Calculated properties

Calculations on a surface Ti atom (bonded to 5 O, and to O of the adsorbate; 0.7 Å below the adsorbate-free surface's top heavy atom) beside intact adsorbed CF3COOH on clean anatase TiO2(101) (adsorption density 0.86 nm⁻²) with r²SCAN+rVV10 yield a shortest bond length Ti-O of 1.82 Å, a longest bond length Ti-O of 2.08 Å and a bond length Ti-O (to the adsorbate) of 2.14 Å.